Simulation summary

r²SCAN+rVV10 predicts that Cd4Te3Se (Pmm2) has an electron DOS mass m_de of 0.094 m_0, an effective DOS N_c (T = 300 K) of 7.2e+17 cm⁻³, an energy separation between the two lowest conduction bands of 1.75 eV, an effective hole mass of 0.51 m_0, a hole DOS mass m_dh of 1.0 m_0 and a N_V (300 K) of 2.5e+19 cm⁻³.
r2SCAN meta-GGA predicts that Cs3AcNp2O9 (P-3m1) has an electron DOS mass m_de of 9.7 m_0, an effective DOS N_c (T = 300 K) of 7.6e+20 cm⁻³, an energy separation to the next conduction band of the same spin of 0.00 eV, a hole DOS mass m_dh of 33 m_0, a N_V (300 K) of 4.8e+21 cm⁻³ and an energy separation to the next valence band of the same spin of 0.26 eV.
r²SCAN+rVV10 predicts that Na2CaPuBr8 (P2/m) has an electron DOS mass m_de of 8.8 m_0, an effective DOS N_c (T = 300 K) of 6.5e+20 cm⁻³, an energy separation to the next conduction band of the same spin of 0.02 eV, an energy separation to the opposite-spin conduction band minimum of 1.24 eV, an effective hole mass of 12 m_0 and a hole DOS mass m_dh of 6.9 m_0.
r²SCAN+U predicts that Rb2MnU3O11 (R-3c) has an electron DOS mass m_de of 34 m_0, an effective DOS N_c (T = 300 K) of 5e+21 cm⁻³, an energy separation to the next conduction band of the same spin of 0.00 eV, an energy separation to the opposite-spin conduction band minimum of 0.04 eV, an effective hole mass of 4.0 m_0 and a hole DOS mass m_dh of 3.5 m_0.
r²SCAN+rVV10 predicts that zinc blende ZnPo has an electron DOS mass m_de of 0.015 m_0, an effective DOS N_c (T = 300 K) of 4.7e+16 cm⁻³, an energy separation between the two lowest conduction bands of 4.26 eV, an effective hole mass of 0.44 m_0, a hole DOS mass m_dh of 1.4 m_0 and a N_V (300 K) of 4.1e+19 cm⁻³.
r²SCAN+rVV10 gives AuICl6 (P-1) an electron DOS mass m_de of 1.9 m_0, an effective DOS N_c (T = 300 K) of 6.6e+19 cm⁻³, an energy separation between the two lowest conduction bands of 1.04 eV, an effective hole mass of 2.3 m_0, a hole DOS mass m_dh of 2.5 m_0 and a N_V (300 K) of 1e+20 cm⁻³.
r²SCAN+U gives Ra2MnMoO6 (Fm-3m) an electron DOS mass m_de of 3.4 m_0, an effective DOS N_c (T = 300 K) of 1.6e+20 cm⁻³, an energy separation to the next conduction band of the same spin of 0.26 eV, an effective hole mass of 6.3 m_0, a hole DOS mass m_dh of 11 m_0 and a N_V (300 K) of 9.7e+20 cm⁻³.
r²SCAN+rVV10 predicts that Cs3Ca2Br3Cl4 (Immm) has an electron DOS mass m_de of 0.45 m_0, an effective DOS N_c (T = 300 K) of 7.5e+18 cm⁻³, an energy separation between the two lowest conduction bands of 0.18 eV, an effective hole mass of 5.0 m_0, a hole DOS mass m_dh of 8.7 m_0 and a N_V (300 K) of 6.5e+20 cm⁻³.
r²SCAN+U gives Ba2TiVO6 (I4/mmm) an electron DOS mass m_de of 2.2 m_0, an effective DOS N_c (T = 300 K) of 8e+19 cm⁻³, an energy separation to the next conduction band of the same spin of 0.08 eV, an effective hole mass of 3.4 m_0, a hole DOS mass m_dh of 3.9 m_0 and a N_V (300 K) of 1.9e+20 cm⁻³.
r²SCAN+rVV10 predicts that C20H14BrClN2O2 (P-1) has an electron DOS mass m_de of 13 m_0, an effective DOS N_c (T = 300 K) of 1.2e+21 cm⁻³, an energy separation between the two lowest conduction bands of 0.00 eV, an effective hole mass of 32 m_0, a hole DOS mass m_dh of 11 m_0 and a N_V (300 K) of 9.2e+20 cm⁻³.
r2SCAN meta-GGA gives BaNbF6 (R-3m) an electron DOS mass m_de of 6.0 m_0, an effective DOS N_c (T = 300 K) of 3.7e+20 cm⁻³, an energy separation to the next conduction band of the same spin of 0.00 eV, an energy separation to the opposite-spin conduction band minimum of 0.44 eV, an effective hole mass of 36 m_0 and a hole DOS mass m_dh of 22 m_0.
r2SCAN meta-GGA predicts that CsBH4 (P42/nmc) has an electron DOS mass m_de of 1.8 m_0, an effective DOS N_c (T = 300 K) of 6.3e+19 cm⁻³, an energy separation between the two lowest conduction bands of 0.00 eV, an effective hole mass of 3.7 m_0, a hole DOS mass m_dh of 15 m_0 and a N_V (300 K) of 1.4e+21 cm⁻³.
r²SCAN+rVV10 gives CsKTiS3 (C2/c) an electron DOS mass m_de of 5.1 m_0, an effective DOS N_c (T = 300 K) of 2.9e+20 cm⁻³, an energy separation between the two lowest conduction bands of 0.23 eV, an effective hole mass of 1.2 m_0, a hole DOS mass m_dh of 2.7 m_0 and a N_V (300 K) of 1.1e+20 cm⁻³.
r²SCAN+U gives Ba8V7O22 (C2/m) an electron DOS mass m_de of 5.6 m_0, an effective DOS N_c (T = 300 K) of 3.3e+20 cm⁻³, an energy separation to the next conduction band of the same spin of 0.06 eV, an energy separation to the opposite-spin conduction band minimum of 0.42 eV, an effective hole mass of 2.4 m_0 and a hole DOS mass m_dh of 5.8 m_0.
r2SCAN meta-GGA gives LaOBr (P4/nmm) an electron DOS mass m_de of 0.92 m_0, an effective DOS N_c (T = 300 K) of 2.2e+19 cm⁻³, an energy separation between the two lowest conduction bands of 0.48 eV, an effective hole mass of 1.6 m_0, a hole DOS mass m_dh of 3.2 m_0 and a N_V (300 K) of 1.4e+20 cm⁻³.
r²SCAN+U predicts that ZnFeSi2O6 (C2/c) has an electron DOS mass m_de of 0.47 m_0, an effective DOS N_c (T = 300 K) of 8e+18 cm⁻³, an energy separation to the next conduction band of the same spin of 0.83 eV, a hole DOS mass m_dh of 17 m_0, a N_V (300 K) of 1.7e+21 cm⁻³ and an energy separation to the next valence band of the same spin of 0.00 eV.
r2SCAN meta-GGA gives Dy4B4O11F2 (C2/c) an electron DOS mass m_de of 5.5 m_0, an effective DOS N_c (T = 300 K) of 3.2e+20 cm⁻³, an energy separation between the two lowest conduction bands of 0.02 eV, an effective hole mass of 5.3 m_0, a hole DOS mass m_dh of 7.6 m_0 and a N_V (300 K) of 5.3e+20 cm⁻³.
r2SCAN meta-GGA gives EuSi(PO4)2 (C2/m) an electron DOS mass m_de of 0.33 m_0, an effective DOS N_c (T = 300 K) of 4.8e+18 cm⁻³, an energy separation to the next conduction band of the same spin of 1.19 eV, an energy separation to the opposite-spin conduction band minimum of 0.27 eV, a hole DOS mass m_dh of 42 m_0 and a N_V (300 K) of 6.8e+21 cm⁻³.
r²SCAN+U predicts that Na2LiCeI6 (R3) has an electron DOS mass m_de of 24 m_0, an effective DOS N_c (T = 300 K) of 3e+21 cm⁻³, an energy separation to the next conduction band of the same spin of 0.00 eV, an energy separation to the opposite-spin conduction band minimum of 0.88 eV, a hole DOS mass m_dh of 22 m_0 and a N_V (300 K) of 2.5e+21 cm⁻³.
r2SCAN meta-GGA predicts that LiYCl4 (I41/a) has an electron DOS mass m_de of 8.9 m_0, an effective DOS N_c (T = 300 K) of 6.6e+20 cm⁻³, an energy separation between the two lowest conduction bands of 0.00 eV, an effective hole mass of 2.9 m_0, a hole DOS mass m_dh of 8.9 m_0 and a N_V (300 K) of 6.6e+20 cm⁻³.
r2SCAN meta-GGA gives Li2AgRhF8 (Cmmm) an electron DOS mass m_de of 19 m_0, an effective DOS N_c (T = 300 K) of 2e+21 cm⁻³, an energy separation to the next conduction band of the same spin of 0.66 eV, an effective hole mass of 3.7 m_0, a hole DOS mass m_dh of 6.1 m_0 and a N_V (300 K) of 3.8e+20 cm⁻³.
r2SCAN meta-GGA gives SrZr(PO4)2 (C2/m) an electron DOS mass m_de of 3.2 m_0, an effective DOS N_c (T = 300 K) of 1.4e+20 cm⁻³, an energy separation between the two lowest conduction bands of 0.30 eV, an effective hole mass of 4.2 m_0, a hole DOS mass m_dh of 9.1 m_0 and a N_V (300 K) of 6.9e+20 cm⁻³.
r²SCAN+rVV10 predicts that KTl2UCl8 (P2/m) has an electron DOS mass m_de of 8.5 m_0, an effective DOS N_c (T = 300 K) of 6.3e+20 cm⁻³, an energy separation to the next conduction band of the same spin of 0.00 eV, an energy separation to the opposite-spin conduction band minimum of 0.30 eV, an effective hole mass of 7.5 m_0 and a hole DOS mass m_dh of 6.9 m_0.
r2SCAN meta-GGA predicts that MgAl10O16 (R3m) has an electron DOS mass m_de of 0.41 m_0, an effective DOS N_c (T = 300 K) of 6.5e+18 cm⁻³, an energy separation between the two lowest conduction bands of 1.99 eV, an effective hole mass of 5.5 m_0, a hole DOS mass m_dh of 9.5 m_0 and a N_V (300 K) of 7.3e+20 cm⁻³.
r2SCAN meta-GGA predicts that LiSc2NbN4 (Fmm2) has an electron DOS mass m_de of 1.0 m_0, an effective DOS N_c (T = 300 K) of 2.6e+19 cm⁻³, an energy separation between the two lowest conduction bands of 1.01 eV, an effective hole mass of 0.97 m_0, a hole DOS mass m_dh of 1.8 m_0 and a N_V (300 K) of 6.3e+19 cm⁻³.
r²SCAN+rVV10 predicts that monoclinic MnSb2S4 (C2/m) has an electron DOS mass m_de of 1.5 m_0, an effective DOS N_c (T = 300 K) of 4.8e+19 cm⁻³, an energy separation to the next conduction band of the same spin of 0.01 eV, an effective hole mass of 0.81 m_0, a hole DOS mass m_dh of 1.0 m_0 and a N_V (300 K) of 2.6e+19 cm⁻³.
r2SCAN meta-GGA predicts that christelite (Cu2Zn3(SO4)2(OH)6·4H2O) has an electron DOS mass m_de of 17 m_0, an effective DOS N_c (T = 300 K) of 1.8e+21 cm⁻³, an energy separation to the next conduction band of the same spin of 1.77 eV, an energy separation to the opposite-spin conduction band minimum of 0.01 eV, an effective hole mass of 5.7 m_0 and a hole DOS mass m_dh of 4.1 m_0.
r²SCAN+U gives ZnPaMo2O8 (I-4) an electron DOS mass m_de of 7.0 m_0, an effective DOS N_c (T = 300 K) of 4.7e+20 cm⁻³, an energy separation to the next conduction band of the same spin of 0.96 eV, an energy separation to the opposite-spin conduction band minimum of 0.63 eV, an effective hole mass of 1.4 m_0 and a hole DOS mass m_dh of 1.0 m_0.
r²SCAN+U gives CsCaCrF6 (Imma) an electron DOS mass m_de of 4.8 m_0, an effective DOS N_c (T = 300 K) of 2.6e+20 cm⁻³, an energy separation to the next conduction band of the same spin of 0.69 eV, a hole DOS mass m_dh of 29 m_0, a N_V (300 K) of 3.8e+21 cm⁻³ and an energy separation to the next valence band of the same spin of 0.19 eV.
r2SCAN meta-GGA gives Rb3TlRu2O8 (P-3m1) an electron DOS mass m_de of 6.7 m_0, an effective DOS N_c (T = 300 K) of 4.4e+20 cm⁻³, an energy separation to the next conduction band of the same spin of 0.15 eV, an effective hole mass of 21 m_0, a hole DOS mass m_dh of 14 m_0 and a N_V (300 K) of 1.4e+21 cm⁻³.
r2SCAN meta-GGA predicts that Ba2LaCu5S6 (C2/m) has an electron DOS mass m_de of 1.1 m_0, an effective DOS N_c (T = 300 K) of 2.8e+19 cm⁻³, an energy separation between the two lowest conduction bands of 0.52 eV, an effective hole mass of 1.3 m_0, a hole DOS mass m_dh of 1.7 m_0 and a N_V (300 K) of 5.4e+19 cm⁻³.
r²SCAN+rVV10 predicts that C15H8FNO2 (P-1) has an electron DOS mass m_de of 4.0 m_0, an effective DOS N_c (T = 300 K) of 2e+20 cm⁻³, an energy separation between the two lowest conduction bands of 0.11 eV, an effective hole mass of 5.6 m_0, a hole DOS mass m_dh of 4.2 m_0 and a N_V (300 K) of 2.2e+20 cm⁻³.